Within PBEsol, In6N2P3As (space group P3m1) is found to have a G_H of 28.63 GPa, an aggregate Young's modulus Y (VRH) of 75.94 GPa, a C11 of 106.9 GPa, a C12 of 54.61 GPa, a C13 of 48.01 GPa and a C33 of 144.6 GPa. Within PET-OMat-S (machine-learned potential), UPtPb (space group P-62m) is found to have a G_H of 23.29 GPa, an aggregate Young's modulus Y (VRH) of 64.65 GPa, a C11 of 128.2 GPa, a C12 of 78.66 GPa, a C13 of 88.48 GPa and a C33 of 103.4 GPa.